## cleavage of the Si–N bond of the silicon nitride cluster model Si(NHSiH3)3-NH2 by NH3 in aqueous solution, associative pathway, 3 additional explicit waters, etchant concentration 1 mol/L
ωB97M-V/C-PCM//B3LYP-D4 results
remark: this method missed its lab check; the change with temperature is unreliable; ωB97M-V's Si-N barriers are far below those from measured etch rates
log10 of the per-bond transition state theory rate in s⁻¹ at 80 °C in 1 M etchant: -0.7